Simulation summary

Q: What does r²SCAN+rVV10//rev-vdW-DF2 give for RuCp2 adsorbed on Ru(0001) precovered with 10.1 O per nm² (slab cell with a surface area of 1.59 nm²) (remark: the same calculation in rev-vdW-DF2 missed its lab check on clean surfaces; includes a transfer of charge that depends on the cell, and is probably overstated; it binds differently on the clean surface)?
A: The change in adsorption energy from the clean surface (positive if weaker) is 0.50 eV.

Task: estimate the rev-vdW-DF2 result for MoCl4 adsorbed on Mo(110) precovered with 7.1 CH3 per nm² (1.12 nm² cell) (remark: this method missed its lab check on clean surfaces; an adsorbed state may be short-lived; it may split as it lands).
Answer: change in adsorption energy from the clean surface (positive if weaker) 3.43 eV